Fm-3m Au(110) on Pbam Pb3O4(100) by r2SCAN+rVV10 => closest atomic contact across the interface 2.25 Å, interface dipole Δ 0.280 eV
hexagonal NbSi<sub>2</sub>(0001)/rhombohedral GeSb<sub>2</sub>Te<sub>4</sub>(0001) interface by r2SCAN+rVV10 (remark: this method failed a lab check: work of separation) => separation work 1.14 J/m²